Within HSE06 on r2SCAN geometries, a Zn atom (neighbours O at 2.01, 2.04 and 2.13 Å; H at 1.76 Å; nearest metal Ga at 2.69 Å; 1.72 Å from the defect) at an O vacancy holding one H (charge 0; as H on metal; the missing O was bonded to 2 Ga and 1 Zn; nearest metals Zn at 1.7 Å, Ga at 1.9 Å, Ga at 1.9 Å, Ga at 3.1 Å and Zn at 3.3 Å) in amorphous In-Ga-Zn oxide (In:Ga:Zn = 1:2:1) (remark: not checked against measurements; a learned potential made the glass; it may ionize in a larger cell; the isotropic part lacks core polarization; this form is never the stable one in HSE06) is found to have an isotropic ⁶⁷Zn hyperfine coupling of 155 MHz, a principal ⁶⁷Zn hyperfine value (smallest in size) of 146 MHz, a principal ⁶⁷Zn hyperfine value (middle in size) of 148 MHz and a principal ⁶⁷Zn hyperfine value (largest in size) of 170 MHz.

A Zn atom (neighbours O at 1.95, 1.96 and 1.97 Å; nearest metal Zn at 2.79 Å; 2.14 Å from the defect) at an O vacancy with one H 3.8 Å away (charge 0; as H on metal; the missing O was bonded to 1 In and 2 Zn; the metals nearest to the vacant site are Zn at 1.8 Å, In at 1.9 Å, Zn at 2.1 Å, Zn at 2.5 Å and Zn at 3.2 Å) in InGaZnO4 (amorphous, low density, 5.24 g/cm³) was studied in r²SCAN (remark: not checked against measurements; a learned potential made the glass; the isotropic part lacks core polarization; this form is never the stable one in HSE06), where its isotropic ⁶⁷Zn hyperfine coupling equals 32.8 MHz, its principal ⁶⁷Zn hyperfine value (smallest in size) equals 27.1 MHz, its principal ⁶⁷Zn hyperfine value (middle in size) equals 29.9 MHz and its principal ⁶⁷Zn hyperfine value (largest in size) equals 41.5 MHz.